DFT results

crystal, symmetry, system, method, remark, result, measured
Sr2MnTeO6, I4/m, -, r²SCAN, not the ground state, net moment 0.5 μB per atom, -
LiScRhSb, F-43m, -, PET-OMAD-S (machine-learned potential), -, shear modulus (Hill average) 51.50 GPa; Young's modulus (Hill average) 133.9 GPa; elastic constant C11 148.3 GPa; elastic constant C12 93.70 GPa; elastic constant C44 78.69 GPa; Poisson's ratio (Hill average) 0.300, -
F, R-3m, -, HSE06+D3, doubtful: two programs disagree under rVV10, lattice constant a 3.165 Å; lattice constant c 10.93 Å; mean distance to the nearest neighbour 1.389 Å, -
NSe2O, P-1, at 1 gigapascals, rVV10, -, calculated smallest direct gap 1.032 eV, -
ZnYGaSn, Pmmm, -, PBEsol, -, energy of formation -0.5 eV per atom, -
CaY2InS, P4/mmm, -, SevenNet-0 (machine-learned potential), -, energy of formation -0.9 eV per atom, -
NbPt2, Fd-3m, -, HSE12, -, bulk modulus 274 GPa, -
Y2PBi, P4/nmm, -, HSE06, -, calculated band gap 0.0 eV, -
Au6AgPd, Cmmm, -, HSE06, -, density of states within about 0.2 eV of the Fermi level 0.264 states/eV per atom, -
Sr3Mg2As4, C2/m, -, PBEsol, -, shear modulus (Hill average) 29.57 GPa; Young's modulus (Hill average) 73.11 GPa; highest zone-centre vibration of the computed cell 278.8 cm⁻¹; Poisson's ratio (Hill average) 0.236; longitudinal speed of sound in a polycrystal 4.428 km/s; transverse speed of sound in a polycrystal 2.602 km/s, -
In2AlP2As, I-4m2, +1.6% biaxial strain in the (001) plane, GFN1-xTB (tight binding), -, volume 25 Å³ per atom, -
Sc2S, P4/nmm, -, HSE03, -, density of states within about 0.2 eV of the Fermi level 0.611 states/eV per atom, -
Sc5P4As, Immm, -, HSE06, -, density of states within about 0.4 eV of the Fermi level 0.085 states/eV per atom, -
HgCdZn2Te4, P-4m2, -, PET-OMat-S (machine-learned potential), -, shear modulus (Hill average) 17.00 GPa; Young's modulus (Hill average) 44.34 GPa; elastic constant C11 63.64 GPa; elastic constant C12 18.02 GPa; elastic constant C13 31.14 GPa; elastic constant C33 51.98 GPa, -
Cd2La3In, P4/mmm, -, SevenNet-0 (machine-learned potential), -, energy of formation -0.4 eV per atom, -
CaAl2Si2O8, P-3, -, LDA, doubtful: it includes the strain energy of another functional's geometry, energy of formation -3.4 eV per atom, CaAl2Si2O8 (P-1): formation enthalpy -4227.9 kJ/mol (298 K)